DFT results

compound & space group & method & calculated density [g/cm3] & mean nearest-neighbor separation [Å] & a-axis length [Å] & lattice parameter c [Å] & average distance from In to its 14 nearest neighbors [Å] \\
\hline
tetragonal Cr$_2$InMn$_3$ & P4/mmm & r²SCAN & 8.617 & 2.439 & 2.843 & 9.147 & 2.858 \\